- orthorhombic ordered Ga0.5Al0.5P (Pmc2_1, No. 26), +2.4% uniaxial strain along [001]: DFT-PBEsol electron effective mass m* 0.27 m_0
- orthorhombic CaF2 (Pmc2_1, No. 26): DFT (r2SCAN) direction-averaged optical dielectric constant 2.182, directionally averaged long-wavelength refractive index 1.477; vs lab value: CaF2 (fluorite, Fm-3m): electronic permittivity = 2.06 (above 10^12 Hz), refractive index = 1.43 (at 1000 nm)
- tetragonal SnCd4S4Se (I-4m2, No. 119): PET-OMAD-S (machine-learned potential) mean atomic volume 27.0 Å³/atom
- ordered W0.5Mo0.5Te2, atomically thin sheet: DFT-PBE IP 4.80 eV
- In5GaSe5S (P3m1), +1.5% uniaxial strain along [1-100]: PBE+D3(BJ) average Poisson strain -0.425 %
- rhombohedral ordered MoS1.5Se0.5 (R3m, No. 160): PBE+D3(BJ) mean atomic volume 17.7 Å³/atom
- monoclinic Cr3Se4, +2% uniaxial strain along [010]: DFT-PBE magnetic moment per atom 1.43 μB/atom
- Ba2TiSnO6 (P4/mmm): DFT-PBE (remark: doubtful: it includes the strain energy of another functional's geometry) ΔE_f -2.60 eV per atom